Zr₄SnS₁₀ (C2/m, #12) by rev-vdW-DF2 → hole effective mass (harmonic mean over directions) 0.719 m_e
Sr₂TeSe₂ (I4/mmm, #139) by SG4 → hole effective mass (harmonic mean over directions) 0.496 m_e, median optical excitation energy 3.766 eV
tetragonal strontium nickel tungstate, ε_[001] = -1%, uniaxial by vdW-DF-cx (remark: doubtful) → hole effective mass (harmonic mean over directions) 0.718 m_e
Ne (Im-3m) by TASK (remark: doubtful) → hole effective mass (harmonic mean over directions) 2.206 m_e
Rb₂TeCl₄Br₂ (I4/mmm, #139), ε_[110] = +0.8%, uniaxial by DFT (r2SCAN) → hole effective mass (harmonic mean over directions) 1.301 m_e, total energy per atom referenced to zero strain 0.054 meV per atom, σ (uniaxial, tension positive) 0.122 GPa
CuPS₃ (P4₂/mnm, #136), pressurized to 1 GPa by GAM → hole effective mass (harmonic mean over directions) 1.519 m_e
LiAgTlAlS₄ (I4̄, #82) by DFT-PBEsol (remark: doubtful) → hole effective mass (harmonic mean over directions) 0.785 m_e
FeS₆F₂ (P1̄, #2), FM ordering by rev-vdW-DF2 (remark: doubtful) → hole effective mass (harmonic mean over directions) 4.857 m_e
Li2HgGeS2Se2 (Fmm2), +1% biaxial strain in the (001) plane by WC (remark: doubtful) → hole effective mass (harmonic mean over directions) 1.062 m_e
TlMgSbBr6 (P312) by DFT-PBEsol → hole effective mass (harmonic mean over directions) 1.678 m_e, G_Hill 5.97 GPa, Young's modulus (Voigt–Reuss–Hill average) 15.97 GPa, elastic tensor component C11 32.95 GPa, elastic tensor component C12 19.21 GPa
cadmium metagermanate (CdGeO₃) (R3̄c, #167) by DFT-PBEsol → hole effective mass (harmonic mean over directions) 1.909 m_e, median optical excitation energy 8.460 eV
barium zincate (BaZnO₂) (P3₁21, #152), -2.4% isotropic strain within the (101̄0) plane by DFT-PBEsol (remark: doubtful) → hole effective mass (harmonic mean over directions) 2.608 m_e
LaBiO₃ (C2/m, #12) by DFT-PBEsol (remark: doubtful) → hole effective mass (harmonic mean over directions) 2.931 m_e
AgSbF₄ (P4/mmm, #123) by LAK → hole effective mass (harmonic mean over directions) 1.650 m_e, median optical excitation energy 7.726 eV
C₄H₄AlI₃N₂ (P1̄, #2), constrained to the C₄H₄GaI₃N₂ lattice by r²SCAN+D3(BJ) (remark: doubtful) → hole effective mass (harmonic mean over directions) 2.272 m_e
SrO (P63/mmc), +2% biaxial strain in the (11-20) plane by WC → hole effective mass (harmonic mean over directions) 0.770 m_e, median optical excitation energy 7.858 eV
Hf₂TiSiO₈ (P2/m, #10), pressurized to 3 GPa by DFT-PBEsol → hole effective mass (harmonic mean over directions) 1.844 m_e
C₃H₃N₇O₃ (P1̄, #2), -1.6% isotropic strain within the (100) plane by r²SCAN+D3(BJ) → hole effective mass (harmonic mean over directions) 3.635 m_e, total energy per atom referenced to zero strain 0.530 meV per atom, mean in-plane stress (negative in compression) -0.521 GPa
KMgCuSe₂ (P2/c, #13), constrained to the KMgCuS₂ lattice by HLE16 → hole effective mass (harmonic mean over directions) 1.282 m_e
Li₇TaO₆ (R3, #146), applied [112̄0]–[11̄00] shear of +1.5% by LMBJ (remark: doubtful) → hole effective mass (harmonic mean over directions) 1.899 m_e
C20H20S2 (P-1), at 2 GPa by rVV10 (remark: doubtful) → hole effective mass (harmonic mean over directions) 2.096 m_e
vanadyl phosphate (VPO₅) (P4/nmm, #129) by r²SCAN+D3(BJ) → hole effective mass (harmonic mean over directions) 1.837 m_e, median optical excitation energy 6.065 eV
Mg₂YSbO₆ (R3, #146), applied [0001]–[11̄00] shear of +3.6% by TASK (remark: doubtful) → hole effective mass (harmonic mean over directions) 4.030 m_e
KIBr6 (P-1) by MGGAC (remark: doubtful) → hole effective mass (harmonic mean over directions) 1.335 m_e